Simulation summary

LDA gives FeCoAl$_2$ [P4/mmm] (P4/mmm chemical order, 33% hetero-pairs) a magnetic moment per atom of 0.12 μ_B/atom.

LDA (VWN) gives Mn$_2$Ir [Fd$\bar{3}$m] a magnetic moment per atom of 0.47 μ_B/atom.

LDA gives Cs$_2$CuMnI$_5$Cl [Fmm2] (UUD spin structure) a magnetic moment per atom of 0.13 μ_B/atom.

vdW-DF-C09 gives OsS$_2$Cl$_{12}$ [C2/m] a magnetic moment per atom of 0.13 μ_B/atom.

r2SCAN predicts that Cs2IrCl2Br4 [I4/mmm] has a magnetic moment per atom of 0.11 μ_B/atom.

PBEsol predicts that Pt$_5$Ni$_2$ [I4/mmm] (under uniaxial strain of +1.5% in the [110] direction) has a magnetic moment per atom of 0.21 μ_B/atom.

r2SCAN gives FeMnCo$_2$Ni$_8$ [P$\bar{3}$1m] a magnetic moment per atom of 1.30 μ_B/atom.

TM predicts that Mg$_6$RuS$_6$O$_2$ [I4/mmm] has a magnetic moment per atom of 0.13 μ_B/atom.